r2SCAN meta-GGA predicts that Ca2Cu7Ga (P-4m2, no. 115) has a ρλ along the worst axis of 14.8 ×10⁻¹⁶ Ω m². r2SCAN meta-GGA predicts that Ni4AlSi2 (P21/m) has a principal EFG component Vzz at the Al site of 3.22 ×10²¹ V/m², an asymmetry parameter η of the Al EFG tensor of 0.09, a magnitude of CQ(Al) of 11.4 MHz and a highest zero-field quadrupole resonance frequency of the Al nuclei of 3.42 MHz. r2SCAN+rVV10 gives C14H13N3OS (P-1, no. 2) an electron effective mass me* at 18° to [101] of 1.8 m_e, an electron effective mass me* at 17° to [011] of 4.4 m_e and an electron effective mass me* at 10° to [11−1] of 8.7 m_e. r2SCAN meta-GGA gives MgPd5Ag4 (P4/mmm) a shear modulus of 34.1 GPa, a Young modulus of 94.2 GPa, a Poisson ratio of 0.38, a mass density of 10.3 g/cm^3, a bulk modulus (K) of 130 GPa and a universal elastic anisotropy index of 12.